First-principles data

r²SCAN predicts that Co3 Ga16 Y4 in P4/mmm, tetragonal (remark: metallic, and in good metals electrons carry most of the heat) has a Wiedemann–Franz estimate of κ_e at T = 300 K of 28 W m-1 K-1, a Pugh ratio (K/G) of 1.48, a speed of sound (longitudinal) of 5.15 km/s, a transverse acoustic velocity of 3.07 km/s, an average speed of sound of 3.40 km/s, a characteristic Debye temperature Θ of 392 K and a minimal lattice thermal conductivity (k_min) of 0.95 W m-1 K-1. r²SCAN predicts that Ba1 Co2 Ge1 P1 in I4mm, tetragonal (remark: metallic, and in good metals electrons carry most of the heat) has a Wiedemann–Franz estimate of κ_e at T = 300 K of 34 W m-1 K-1, a Pugh ratio (K/G) of 1.59, a speed of sound (longitudinal) of 4.97 km/s, a transverse acoustic velocity of 2.91 km/s, an average speed of sound of 3.23 km/s, a characteristic Debye temperature Θ of 363 K and a minimal lattice thermal conductivity (k_min) of 0.86 W m-1 K-1.